Computed values

1. 3C-SiC in F-43m, Mn on Si's site, 3C polytype, charge 0, spin 3/2, about Cs symmetry, nucleus: Si with 4 C at 1.88 to 1.89 Å, 3.08 Å from the atom with the most spin, mean of 2 alike: HSE06 hybrid DFT (remark: the isotropic part lacks core polarization) isotropic ²⁹Si hyperfine coupling a -9.66 MHz, axial ²⁹Si hyperfine coupling b (A∥ = a + 2b) -0.75 MHz
2. c-Si, Cr_i–In_Si pair, charge 0, spin 5/2, about C3v symmetry, nucleus: Si with 4 Si at 2.32 to 2.36 Å, 4.82 Å from the atom with the most spin, mean of 3 alike: r2SCAN on HSE06 geometries (remark: the isotropic part lacks core polarization) isotropic ²⁹Si hyperfine coupling a -6.68 MHz, axial ²⁹Si hyperfine coupling b (A∥ = a + 2b) -0.39 MHz